{"compound": "isolated system of one neutral rhodium atom and one neutral cesium atom", "system": "lowest electronic state found, relative to the separated-atom limit", "method": "scalar-relativistic ωB97M-V", "remark": "not checked against measurements", "pair interaction energy at an interatomic distance of 0.8 Å [eV]": 681.9, "pair interaction energy at an interatomic distance of 0.9 Å [eV]": 434.1, "pair interaction energy at an interatomic distance of 1 Å [eV]": 274.4, "pair interaction energy at an interatomic distance of 1.1 Å [eV]": 172.4, "pair interaction energy at an interatomic distance of 1.2 Å [eV]": 108.2, "pair interaction energy at an interatomic distance of 1.3 Å [eV]": 67.78}
{"compound": "isolated system of one neutral beryllium atom and one neutral titanium atom", "system": "lowest electronic state found, relative to the separated-atom limit", "method": "scalar-relativistic MP2", "remark": "not checked against measurements", "pair interaction energy at an interatomic distance of 1.3 Å [eV]": 5.591, "pair interaction energy at an interatomic distance of 1.4 Å [eV]": 3.984, "pair interaction energy at an interatomic distance of 1.5 Å [eV]": 2.847, "pair interaction energy at an interatomic distance of 1.6 Å [eV]": 2.005, "pair interaction energy at an interatomic distance of 1.8 Å [eV]": 1.014, "pair interaction energy at an interatomic distance of 2 Å [eV]": 0.491}
{"compound": "isolated system of one neutral sodium atom and one neutral barium atom", "system": "lowest electronic state found, relative to the separated-atom limit", "method": "scalar-relativistic r²SCAN", "remark": "not checked against measurements", "pair interaction energy at an interatomic distance of 1.1 Å [eV]": 74.81, "pair interaction energy at an interatomic distance of 1.2 Å [eV]": 53.45, "pair interaction energy at an interatomic distance of 1.3 Å [eV]": 38.96, "pair interaction energy at an interatomic distance of 1.4 Å [eV]": 28.62, "pair interaction energy at an interatomic distance of 1.5 Å [eV]": 21.06, "pair interaction energy at an interatomic distance of 1.6 Å [eV]": 15.35}
{"compound": "isolated system of one neutral krypton atom and one neutral rhodium atom", "system": "lowest electronic state found, relative to the separated-atom limit", "method": "scalar-relativistic PBE0", "remark": "not checked against measurements", "pair interaction energy at an interatomic distance of 0.3 Å [eV]": 9873.1, "pair interaction energy at an interatomic distance of 0.35 Å [eV]": 6639.4, "pair interaction energy at an interatomic distance of 0.4 Å [eV]": 4702.7, "pair interaction energy at an interatomic distance of 0.45 Å [eV]": 3342.4, "pair interaction energy at an interatomic distance of 0.5 Å [eV]": 2384.3, "pair interaction energy at an interatomic distance of 0.6 Å [eV]": 1314.5}
{"compound": "isolated system of one neutral magnesium atom and one neutral lanthanum atom", "system": "lowest electronic state found, relative to the separated-atom limit", "method": "scalar-relativistic CCSD(T)", "remark": "not checked against measurements", "pair interaction energy at an interatomic distance of 1.2 Å [eV]": 64.77, "pair interaction energy at an interatomic distance of 1.3 Å [eV]": 47.06, "pair interaction energy at an interatomic distance of 1.4 Å [eV]": 33.82, "pair interaction energy at an interatomic distance of 1.5 Å [eV]": 24.21, "pair interaction energy at an interatomic distance of 1.6 Å [eV]": 17.24, "pair interaction energy at an interatomic distance of 1.8 Å [eV]": 9.000}
{"compound": "isolated system of one neutral hydrogen atom and one neutral indium atom", "system": "lowest electronic state found, relative to the separated-atom limit", "method": "scalar-relativistic MP2", "remark": "not checked against measurements", "pair interaction energy at an interatomic distance of 1.2 Å [eV]": 1.699, "pair interaction energy at an interatomic distance of 1.3 Å [eV]": -0.047, "pair interaction energy at an interatomic distance of 1.4 Å [eV]": -1.170}
{"compound": "isolated system of one neutral helium atom and one neutral neon atom", "system": "lowest electronic state found, relative to the separated-atom limit", "method": "scalar-relativistic PBE0", "remark": "the same calculation in r2SCAN missed its lab check on noble gases' repulsion below 80 eV", "pair interaction energy at an interatomic distance of 0.25 Å [eV]": 328.7, "pair interaction energy at an interatomic distance of 0.3 Å [eV]": 217.6, "pair interaction energy at an interatomic distance of 0.35 Å [eV]": 150.5, "pair interaction energy at an interatomic distance of 0.4 Å [eV]": 108.5, "pair interaction energy at an interatomic distance of 0.45 Å [eV]": 81.64, "pair interaction energy at an interatomic distance of 0.5 Å [eV]": 63.99}
{"compound": "isolated system of one neutral chromium atom and one neutral gallium atom", "system": "lowest electronic state found, relative to the separated-atom limit", "method": "scalar-relativistic MP2", "remark": "not checked against measurements; less sure, as one determinant describes the pair poorly", "pair interaction energy at an interatomic distance of 1.2 Å [eV]": 38.12}
{"compound": "isolated system of one neutral oxygen atom and one neutral magnesium atom", "system": "lowest electronic state found, relative to the separated-atom limit", "method": "scalar-relativistic CCSD(T)", "remark": "not checked against measurements", "pair interaction energy at an interatomic distance of 0.8 Å [eV]": 57.67, "pair interaction energy at an interatomic distance of 0.9 Å [eV]": 38.92, "pair interaction energy at an interatomic distance of 1 Å [eV]": 24.98, "pair interaction energy at an interatomic distance of 1.1 Å [eV]": 14.44, "pair interaction energy at an interatomic distance of 1.2 Å [eV]": 7.442, "pair interaction energy at an interatomic distance of 1.3 Å [eV]": 3.008}
{"compound": "isolated system of one neutral nitrogen atom and one neutral silver atom", "system": "lowest electronic state found, relative to the separated-atom limit", "method": "scalar-relativistic PBE0", "remark": "not checked against measurements", "pair interaction energy at an interatomic distance of 1 Å [eV]": 43.79, "pair interaction energy at an interatomic distance of 1.1 Å [eV]": 26.73, "pair interaction energy at an interatomic distance of 1.2 Å [eV]": 16.08, "pair interaction energy at an interatomic distance of 1.3 Å [eV]": 9.362, "pair interaction energy at an interatomic distance of 1.4 Å [eV]": 5.121, "pair interaction energy at an interatomic distance of 1.5 Å [eV]": 2.455}
{"compound": "isolated system of one neutral nickel atom and one neutral technetium atom", "system": "lowest electronic state found, relative to the separated-atom limit", "method": "scalar-relativistic Hartree-Fock", "remark": "not checked against measurements", "pair interaction energy at an interatomic distance of 1.3 Å [eV]": 31.39, "pair interaction energy at an interatomic distance of 1.4 Å [eV]": 22.02, "pair interaction energy at an interatomic distance of 1.5 Å [eV]": 15.94, "pair interaction energy at an interatomic distance of 1.6 Å [eV]": 11.37, "pair interaction energy at an interatomic distance of 1.8 Å [eV]": 6.190, "pair interaction energy at an interatomic distance of 2 Å [eV]": 3.491}
{"compound": "isolated system of one neutral vanadium atom and one neutral niobium atom", "system": "lowest electronic state found, relative to the separated-atom limit", "method": "scalar-relativistic r²SCAN", "remark": "not checked against measurements", "pair interaction energy at an interatomic distance of 0.6 Å [eV]": 898.5, "pair interaction energy at an interatomic distance of 0.7 Å [eV]": 523.3, "pair interaction energy at an interatomic distance of 0.8 Å [eV]": 297.5}
{"compound": "an isolated pair of neutral Cl and Cr atoms", "system": "lowest electronic state found, relative to the separate atoms", "method": "scalar-relativistic PBE0", "remark": "not checked against measurements", "pair interaction energy at an interatomic distance of 1.1 Å [eV]": 44.06, "pair interaction energy at an interatomic distance of 1.2 Å [eV]": 28.61, "pair interaction energy at an interatomic distance of 1.3 Å [eV]": 17.97, "pair interaction energy at an interatomic distance of 1.4 Å [eV]": 10.58, "pair interaction energy at an interatomic distance of 1.5 Å [eV]": 5.404, "pair interaction energy at an interatomic distance of 1.6 Å [eV]": 1.860}
{"compound": "isolated system of one neutral iron atom and one neutral cobalt atom", "system": "lowest electronic state found, relative to the separated-atom limit", "method": "scalar-relativistic Hartree-Fock", "remark": "not checked against measurements", "pair interaction energy at an interatomic distance of 0.6 Å [eV]": 577.3, "pair interaction energy at an interatomic distance of 0.7 Å [eV]": 317.3, "pair interaction energy at an interatomic distance of 0.8 Å [eV]": 185.6, "pair interaction energy at an interatomic distance of 0.9 Å [eV]": 112.1, "pair interaction energy at an interatomic distance of 1 Å [eV]": 69.59, "pair interaction energy at an interatomic distance of 1.1 Å [eV]": 45.59}
{"compound": "isolated system of one neutral xenon atom and one neutral platinum atom", "system": "lowest electronic state found, relative to the separated-atom limit", "method": "scalar-relativistic PBE0", "remark": "not checked against measurements; lacks spin-orbit coupling, which matters here", "pair interaction energy at an interatomic distance of 2 Å [eV]": 2.254, "pair interaction energy at an interatomic distance of 2.2 Å [eV]": 0.076, "pair interaction energy at an interatomic distance of 2.4 Å [eV]": -0.477}
{"compound": "isolated system of one neutral zirconium atom and one neutral lanthanum atom", "system": "lowest electronic state found, relative to the separated-atom limit", "method": "scalar-relativistic Hartree-Fock", "remark": "not checked against measurements", "pair interaction energy at an interatomic distance of 0.35 Å [eV]": 8578.8, "pair interaction energy at an interatomic distance of 0.4 Å [eV]": 5897.1, "pair interaction energy at an interatomic distance of 0.45 Å [eV]": 4239.9, "pair interaction energy at an interatomic distance of 0.5 Å [eV]": 3146.4, "pair interaction energy at an interatomic distance of 0.6 Å [eV]": 1804.7, "pair interaction energy at an interatomic distance of 0.7 Å [eV]": 1051.4}
{"compound": "isolated system of one neutral boron atom and one neutral argon atom", "system": "lowest electronic state found, relative to the separated-atom limit", "method": "scalar-relativistic r²SCAN", "remark": "not checked against measurements", "pair interaction energy at an interatomic distance of 0.7 Å [eV]": 114.2, "pair interaction energy at an interatomic distance of 0.8 Å [eV]": 73.54, "pair interaction energy at an interatomic distance of 0.9 Å [eV]": 46.23, "pair interaction energy at an interatomic distance of 1 Å [eV]": 28.95, "pair interaction energy at an interatomic distance of 1.1 Å [eV]": 18.29, "pair interaction energy at an interatomic distance of 1.2 Å [eV]": 11.76}
{"compound": "isolated system of one neutral hydrogen atom and one neutral sulfur atom", "system": "lowest electronic state found, relative to the separated-atom limit", "method": "scalar-relativistic LDA", "remark": "not checked against measurements", "pair interaction energy at an interatomic distance of 0.05 Å [eV]": 3331.7, "pair interaction energy at an interatomic distance of 0.07 Å [eV]": 2141.0, "pair interaction energy at an interatomic distance of 0.1 Å [eV]": 1286.4, "pair interaction energy at an interatomic distance of 0.125 Å [eV]": 908.7, "pair interaction energy at an interatomic distance of 0.15 Å [eV]": 671.7, "pair interaction energy at an interatomic distance of 0.2 Å [eV]": 405.0}
{"compound": "isolated system of one neutral aluminum atom and one neutral manganese atom", "system": "lowest electronic state found, relative to the separated-atom limit", "method": "scalar-relativistic CCSD(T)", "remark": "not checked against measurements; less sure, as one determinant describes the pair poorly", "pair interaction energy at an interatomic distance of 0.8 Å [eV]": 159.6, "pair interaction energy at an interatomic distance of 1.1 Å [eV]": 39.73}
{"compound": "isolated system of one neutral krypton atom and one neutral silver atom", "system": "lowest electronic state found, relative to the separated-atom limit", "method": "scalar-relativistic r²SCAN", "remark": "not checked against measurements", "pair interaction energy at an interatomic distance of 1.3 Å [eV]": 52.40, "pair interaction energy at an interatomic distance of 1.4 Å [eV]": 34.74, "pair interaction energy at an interatomic distance of 1.5 Å [eV]": 23.10, "pair interaction energy at an interatomic distance of 1.6 Å [eV]": 15.36, "pair interaction energy at an interatomic distance of 1.8 Å [eV]": 6.782, "pair interaction energy at an interatomic distance of 2 Å [eV]": 3.004}
{"compound": "an isolated pair of neutral Li and C atoms", "system": "lowest electronic state found, relative to the separate atoms", "method": "scalar-relativistic MP2", "remark": "not checked against measurements", "pair interaction energy at an interatomic distance of 0.25 Å [eV]": 342.5, "pair interaction energy at an interatomic distance of 0.3 Å [eV]": 231.2, "pair interaction energy at an interatomic distance of 0.35 Å [eV]": 160.1, "pair interaction energy at an interatomic distance of 0.4 Å [eV]": 113.5, "pair interaction energy at an interatomic distance of 0.45 Å [eV]": 82.40, "pair interaction energy at an interatomic distance of 0.5 Å [eV]": 61.22}
{"compound": "isolated system of one neutral lithium atom and one neutral zinc atom", "system": "lowest electronic state found, relative to the separated-atom limit", "method": "scalar-relativistic ωB97M-V", "remark": "not checked against measurements", "pair interaction energy at an interatomic distance of 0.07 Å [eV]": 10997.2, "pair interaction energy at an interatomic distance of 0.1 Å [eV]": 6443.8, "pair interaction energy at an interatomic distance of 0.125 Å [eV]": 4500.2, "pair interaction energy at an interatomic distance of 0.15 Å [eV]": 3284.7, "pair interaction energy at an interatomic distance of 0.2 Å [eV]": 1884.2, "pair interaction energy at an interatomic distance of 0.25 Å [eV]": 1155.7}
{"compound": "isolated system of one neutral gallium atom and one neutral gold atom", "system": "lowest electronic state found, relative to the separated-atom limit", "method": "scalar-relativistic PBE0", "remark": "not checked against measurements", "pair interaction energy at an interatomic distance of 0.8 Å [eV]": 505.3, "pair interaction energy at an interatomic distance of 0.9 Å [eV]": 311.0, "pair interaction energy at an interatomic distance of 1 Å [eV]": 195.8, "pair interaction energy at an interatomic distance of 1.1 Å [eV]": 124.1, "pair interaction energy at an interatomic distance of 1.2 Å [eV]": 78.02, "pair interaction energy at an interatomic distance of 1.3 Å [eV]": 48.39}
{"compound": "an isolated pair of neutral Ti and Te atoms", "system": "lowest electronic state found, relative to the separate atoms", "method": "scalar-relativistic CCSD(T)", "remark": "not checked against measurements", "pair interaction energy at an interatomic distance of 0.6 Å [eV]": 1064.2, "pair interaction energy at an interatomic distance of 0.7 Å [eV]": 623.7, "pair interaction energy at an interatomic distance of 0.8 Å [eV]": 391.7, "pair interaction energy at an interatomic distance of 0.9 Å [eV]": 258.8, "pair interaction energy at an interatomic distance of 1 Å [eV]": 174.8, "pair interaction energy at an interatomic distance of 1.1 Å [eV]": 118.1}
{"compound": "isolated system of one neutral aluminum atom and one neutral palladium atom", "system": "lowest electronic state found, relative to the separated-atom limit", "method": "scalar-relativistic MP2", "remark": "not checked against measurements", "pair interaction energy at an interatomic distance of 0.5 Å [eV]": 1133.3, "pair interaction energy at an interatomic distance of 0.6 Å [eV]": 645.7, "pair interaction energy at an interatomic distance of 0.7 Å [eV]": 390.8, "pair interaction energy at an interatomic distance of 0.8 Å [eV]": 245.3, "pair interaction energy at an interatomic distance of 0.9 Å [eV]": 155.5, "pair interaction energy at an interatomic distance of 1 Å [eV]": 97.02}
{"compound": "an isolated pair of neutral Na and Au atoms", "system": "lowest electronic state found, relative to the separate atoms", "method": "scalar-relativistic LDA", "remark": "not checked against measurements", "pair interaction energy at an interatomic distance of 0.25 Å [eV]": 8268.1, "pair interaction energy at an interatomic distance of 0.3 Å [eV]": 5291.4, "pair interaction energy at an interatomic distance of 0.35 Å [eV]": 3557.4, "pair interaction energy at an interatomic distance of 0.4 Å [eV]": 2487.4, "pair interaction energy at an interatomic distance of 0.45 Å [eV]": 1782.4, "pair interaction energy at an interatomic distance of 0.5 Å [eV]": 1297.2}
{"compound": "isolated system of one neutral carbon atom and one neutral chlorine atom", "system": "lowest electronic state found, relative to the separated-atom limit", "method": "scalar-relativistic Hartree-Fock", "remark": "not checked against measurements", "pair interaction energy at an interatomic distance of 0.8 Å [eV]": 70.55, "pair interaction energy at an interatomic distance of 0.9 Å [eV]": 40.23, "pair interaction energy at an interatomic distance of 1 Å [eV]": 21.80, "pair interaction energy at an interatomic distance of 1.1 Å [eV]": 10.90, "pair interaction energy at an interatomic distance of 1.2 Å [eV]": 4.577, "pair interaction energy at an interatomic distance of 1.3 Å [eV]": 1.008}
{"compound": "isolated system of one neutral cadmium atom and one neutral rhenium atom", "system": "lowest electronic state found, relative to the separated-atom limit", "method": "scalar-relativistic Hartree-Fock", "remark": "not checked against measurements; lacks spin-orbit coupling, which matters here", "pair interaction energy at an interatomic distance of 1.8 Å [eV]": 13.24, "pair interaction energy at an interatomic distance of 2 Å [eV]": 6.756, "pair interaction energy at an interatomic distance of 2.2 Å [eV]": 3.559, "pair interaction energy at an interatomic distance of 2.4 Å [eV]": 1.971, "pair interaction energy at an interatomic distance of 2.6 Å [eV]": 1.172, "pair interaction energy at an interatomic distance of 2.8 Å [eV]": 0.678}
{"compound": "isolated system of one neutral sulfur atom and one neutral bismuth atom", "system": "lowest electronic state found, relative to the separated-atom limit", "method": "scalar-relativistic CCSD(T)", "remark": "not checked against measurements; lacks spin-orbit coupling, which matters here", "pair interaction energy at an interatomic distance of 1 Å [eV]": 165.6, "pair interaction energy at an interatomic distance of 1.1 Å [eV]": 110.1, "pair interaction energy at an interatomic distance of 1.2 Å [eV]": 73.86, "pair interaction energy at an interatomic distance of 1.3 Å [eV]": 49.24, "pair interaction energy at an interatomic distance of 1.4 Å [eV]": 32.14, "pair interaction energy at an interatomic distance of 1.5 Å [eV]": 20.19}
{"compound": "an isolated pair of neutral O and P atoms", "system": "lowest electronic state found, relative to the separate atoms", "method": "scalar-relativistic MP2", "remark": "not checked against measurements", "pair interaction energy at an interatomic distance of 0.8 Å [eV]": 67.99, "pair interaction energy at an interatomic distance of 0.9 Å [eV]": 34.17, "pair interaction energy at an interatomic distance of 1 Å [eV]": 14.68, "pair interaction energy at an interatomic distance of 1.1 Å [eV]": 3.794, "pair interaction energy at an interatomic distance of 1.2 Å [eV]": -2.033, "pair interaction energy at an interatomic distance of 1.3 Å [eV]": -4.917}
{"compound": "isolated system of one neutral manganese atom and one neutral tungsten atom", "system": "lowest electronic state found, relative to the separated-atom limit", "method": "scalar-relativistic PBE0", "remark": "not checked against measurements", "pair interaction energy at an interatomic distance of 0.3 Å [eV]": 10172.6, "pair interaction energy at an interatomic distance of 0.35 Å [eV]": 6756.2, "pair interaction energy at an interatomic distance of 0.4 Å [eV]": 4576.9, "pair interaction energy at an interatomic distance of 0.45 Å [eV]": 3181.5, "pair interaction energy at an interatomic distance of 0.5 Å [eV]": 2273.8, "pair interaction energy at an interatomic distance of 0.6 Å [eV]": 1227.1}
{"compound": "an isolated pair of neutral N and Se atoms", "system": "lowest electronic state found, relative to the separate atoms", "method": "scalar-relativistic LDA", "remark": "not checked against measurements", "pair interaction energy at an interatomic distance of 1.5 Å [eV]": -4.813}